[PET-OMat-S (machine-learned potential)] monoclinic Ag8Cu intermetallic (C2/m): lowest optical phonon at the zone centre (negative if imaginary) = 45.99 cm⁻¹
[PET-OMat-S (machine-learned potential)] CaSn2Te3 (P-3m1), +1% biaxial strain in the (0001) plane: energy relative to the unstrained cell = 1.141 meV/atom, mean in-plane stress, positive in tension = 0.547 GPa